First-principles data

Q: What does HSE06 hybrid DFT give for a N-on-B antisite in h-boron nitride (at the measured lattice, charge +1, spin 1/2, about D3h symmetry, nucleus: B with 3 N at 1.44 to 1.45 Å, 4.41 Å from the atom with the most spin, mean of 6 alike) (remark: in a test radical the isotropic part was over 25% off the all-electron value)?
A: The A(¹¹B) principal value (smallest in magnitude) is -0.22 MHz, the intermediate-magnitude principal value of the ¹¹B hyperfine tensor is -0.23 MHz, the largest-magnitude principal value of A(¹¹B) is 0.54 MHz and the core contribution to A_iso(¹¹B) is -0.03 MHz.

Task: estimate the HSE06 hybrid DFT result for the B-Ge pair (B_Al–Ge_Al) in wurtzite aluminum nitride [P6_3mc] (charge 0, spin 1/2, about C1 symmetry, nucleus: B with 4 N at 1.58 to 1.69 Å, part of the defect, 3.14 Å from the atom with the most spin) (remark: this charge is never the stable one; in a test radical the isotropic part was over 25% off the all-electron value).
Answer: A(¹¹B) principal value (smallest in magnitude) 21.0 MHz, intermediate-magnitude principal value of the ¹¹B hyperfine tensor 21.5 MHz, largest-magnitude principal value of A(¹¹B) 29.5 MHz and core contribution to A_iso(¹¹B) -1.18 MHz